Q: What does HSE give for a (001) slab of Co8Al (space group #139) (7.0 Å slab)?
A: The calculated VBM–CBM gap is 0.00 eV.

Task: estimate the SOGGA result for Ti2Co3Si (space group #194).
Answer: DOS within ~0.4 eV of E_F 1.084 states/eV per atom

Task: estimate the GGA-PBEsol result for a boron-for-carbon substitution (2-fold site) in K3CuC4N4 (space group #161) (1-in-8 replacement).
Answer: calculated width of the largest electronic gap close to E_F 3.458 eV and calculated energy separation between the highest filled and lowest empty states 0.576 eV

Q: What does DFT-LDA give for Sc6Ge2PS3 (space group P-1)?
A: The DOS within ~0.4 eV of E_F is 0.274 states/eV per atom.

Q: What does r²SCAN give for a (010) slab of La3Pt2Ge4 (space group #12) (6.5 Å slab)?
A: The work function φ is 3.72 eV.

Q: What does PBEsol+D3(BJ) give for a neutral missing antimony atom in Sr4Sb3 (space group #220) (simulation box of 28 atoms)?
A: The DOS within ~0.4 eV of E_F is 0.475 states/eV per atom.

Q: What does HSE give for a (100) slab of Cs2TiBr5I (space group #107) (3.8 Å slab)?
A: The specific surface energy is 0.09 J/m².

Task: estimate the GGA-PBEsol result for a neutral missing germanium atom in a sheet of GeTe (simulation box of 36 atoms) (remark: doubtful).
Answer: work function φ 4.86 eV

Task: estimate the HISS+SOC result for a sheet of TiSn2TaS8 (remark: doubtful).
Answer: work function φ 5.81 eV

Task: estimate the GGA-PBEsol result for a neutral missing hafnium atom in Hf2ZrTiO8 (space group #111) (simulation box of 24 atoms).
Answer: net spin magnetization integrated over the cell 4 Bohr magnetons and maximum local spin moment 0.331 Bohr magnetons

Task: estimate the WC result for Co substituting for Hg in stannite Cu2HgGeS4 (space group I-42m) (1 in 4).
Answer: calculated energy separation between the highest filled and lowest empty states 0.072 eV

Q: What does MACE-MPA-0 (machine-learned potential) give for Ga4B2P4SbAs (space group #21)?
A: The bulk modulus B is 71 GPa.

Task: estimate the r²SCAN result for chalcopyrite MgSiP2 (space group I-42d).
Answer: Hill shear modulus 38.43 GPa, polycrystalline Young's modulus (Hill) 99.37 GPa, elastic stiffness constant C11 130.7 GPa, elastic stiffness constant C12 54.82 GPa, elastic stiffness constant C13 66.87 GPa and elastic stiffness constant C33 89.99 GPa

Q: What does r²SCAN give for TiMn2Al (space group P4/mmm) (remark: doubtful)?
A: The unit-cell edge length a is 4.113 Å and the unit-cell edge length c is 3.237 Å.

Q: What does r2SCAN+rVV10 give for a neutral Ti-on-Ta antisite in TiTaCo4Pt2 (space group Pmm2) (32-atom cell, from the pure elements) (remark: doubtful)?
A: The E_form is -0.80 eV.

Task: estimate the r²SCAN result for a zinc-for-indium substitution (3-fold site) in Ba3In5 (space group #194) (1-in-20 replacement).
Answer: substitution energy 0.71 eV